First-principles data

## a-ZrO2 with an Ag3Pt metal gate
DFT (r2SCAN) results
remark: a learned potential made the glass
work function of the parted electrode: 4.33 eV
unrelaxed work of separation: 0.663 J/m²

## a-ZrO2 with a Hf3Sc metal gate
DFT (r2SCAN) results
remark: a learned potential made the glass
work function of the parted electrode: 3.35 eV
unrelaxed work of separation: 4.76 J/m²